First-principles data

Within the study of doping limits (r2SCAN+rVV10, against HSE06's band edges), tetragonal CaSn4Te5 (I4/mmm, #139) is found to have a depth of the n-type pinning level below the bottom of the conduction band of 0.43 eV and an EF − EV at the p-type doping limit of -0.76 eV.
orthorhombic AuTeY2 (Cmcm, #63) was studied in r²SCAN, where its density ρ equals 7.79 g cm⁻³, its formation energy ΔEcp relative to the most competing phases equals 28 meV atom⁻¹, its cohesive energy per atom equals 4.73 eV atom⁻¹ and its electronic DOS g(EF) equals 0.48 per eV per atom.
orthorhombic Cu2Te2Y7 (Imm2, #44) was studied in r2SCAN+rVV10, where its V/N equals 26.9 Å³/atom.
Within the Bethe-Salpeter equation (on r2SCAN's bands), orthorhombic K2O2Zn (Ibam, #72) is found to have a Bethe-Salpeter binding energy Eb of the first singlet exciton of 0.568 eV, a splitting between the lowest singlet and the lowest bright exciton of 0.000 meV, an energy of the first non-dark singlet exciton relative to the lowest singlet of 0.000 meV, a total oscillator strength per unit volume of the lowest-energy bright exciton of 0.50 per nm³, a polarization-maximized oscillator strength of the lowest bright excitonic transition of 1.5 per nm³ and an exciton singlet–triplet splitting of 184.4 meV.
orthorhombic GeNi3S (Pmc21, #26) was studied in r²SCAN, where its calculated electronic band gap equals 0.00 eV.
Within a search for surface states (r2SCAN), LuAlO3 (Pnma) (face: (0 0 1)) (remark: may differ on a face or cut of like energy) is found to have a calculated total in-gap energy width of surface states of 2.65 eV, a calculated extension of filled surface states into the gap from the valence band edge of 0.21 eV and a calculated in-gap extent of unoccupied surface states below the bulk CBM of 2.43 eV.
Within r2SCAN+rVV10, against HSE06's band edges, Li on Cd's site in Cd4Te3Se (Pmm2) is found to have an acceptor level position above Ev of 0.11 eV and a deepest defect energy level (above the VBM or below the CBM, whichever is closer) of 0.11 eV.
Within RPBE, cubic Co2CrGa(110) (Fm-3m, #225) (slab: large) is found to have a DFT (RPBE) adsorption energy for H* of -0.643 eV.
Within PBEsol, rhombohedral N4Sc5 (R-3m, #166) is found to have a shear elastic modulus of 96 GPa and an elastic modulus of 238 GPa.
Within HSE06, Ba2Ca(BO3)2 (C2/m) is found to have a calculated minimum direct energy gap of 5.89 eV.
Y at infinite dilution in tetragonal C4MoTi4 (I4/m, #87) was studied in r²SCAN, where its enthalpy of solution of Y equals 0.84 eV, its dissolution energy of yttrium at saturation equals 1.00 eV and its change in crystal volume on incorporating a single yttrium impurity equals 10.3 Å^3.
triclinic InO9P3 (P-1, #2) (face: (1 0 0)) was studied in a search for surface states (r2SCAN), where its calculated surface bandgap Eg equals 2.91 eV.
An O interstitial defect (O_{i}) in monoclinic Ge3NiZr3 (C2/m, #12) was studied in r²SCAN, where its binding energy for single-O insertion equals 3.49 eV, its change in cell volume induced by one extra oxygen atom equals 6.1 Å^3 and its change in total magnetic moment of the cell on adding one O atom equals 0.00 Bohr magnetons.
Within r2SCAN+rVV10, rhombohedral Ba6Nb4O18Sn (R-3m, #166) is found to have a B0 of 133 GPa.
La4Bi3 (I-43d) was studied in r²SCAN, where its shear elastic modulus equals 27 GPa and its elastic modulus equals 69 GPa.
CaAl2Si2-type As2BaCd2 was studied in an optimally tuned hybrid (PBE-based, with a spin-orbit correction), where its calculated difference between the minimum direct gap and the fundamental gap with the optimally tuned hybrid functional equals 0.00 eV.
hexagonal Ce5Si3 (P63/mcm, #193) was studied in r2SCAN+rVV10, where its net spin moment equals 0.96 μ_B/atom.
Within HSE06+D3, Pb2HgO2F2 (C2/m) is found to have a calculated electronic band gap of 3.68 eV.
Within r2SCAN+rVV10, PtS (P42/m) is found to have a B0 of 166 GPa.
RbCuO2 (Cmcm) was studied in r2SCAN+U, where its density ρ equals 3.87 g cm⁻³ and its formation energy ΔEcp relative to the most competing phases equals -32 meV atom⁻¹.
The (112) surface of YCu4Si3 (P4/mmm) was studied in r²SCAN, where its surface energy σ equals 1.41 J/m^2.
rhombohedral LaO2Y(01-12) (R-3m, #166) was studied in r²SCAN, where its work function φ equals 2.41 eV.
Within r²SCAN, tetragonal ordered AgIn0.5Ga0.5Se2 (I-4, #82) is found to have a B0 of 54 GPa.
monoclinic MoO6Y2 was studied in r²SCAN, where its degree of elongation of the equilibrium particle shape equals 1.16, its degree of flatness of the equilibrium particle shape equals 1.07, its fraction of the Wulff shape covered by the predominant {hkl} family equals 30 %, its average surface energy of the equilibrium crystal shape equals 0.97 J/m^2, its formation energy ΔEf for a 5 nm crystallite equals -3.109 eV atom⁻¹ and its sphericity of the Wulff shape equals 0.92.